Computed values

Nb4W5 (space group I4/mmm, tetragonal), +3.6% uniaxial strain along [110], other dimensions held | HSE03 | theoretical E_g 0.0 eV
Ba4ClFN4 (space group C2, monoclinic) | HSE06 hybrid DFT | theoretical E_g 0.0 eV
CGeZr2 MAX phase, +2.25% biaxial strain in the (0001) plane, other dimensions held | WC | theoretical E_g 0.0 eV
elpasolite CrCs2F6K | HSEsol | theoretical E_g 5.9 eV
Bi4SSeTe4 (space group P2/m, monoclinic), -1.5% uniaxial strain along [010] | evGW@r²SCAN | theoretical E_g 0.8 eV
Al8SeTe3 (space group Amm2, orthorhombic) | HISS | theoretical E_g 0.0 eV
GaMn2Ru (space group P4/mmm, tetragonal), at 2 GPa | TM | theoretical E_g 0.0 eV
C2Hf2SSeZr2 (space group P3m1, trigonal), P3m1 order with 5% unlike pairs | HSE06 hybrid DFT | theoretical E_g 0.0 eV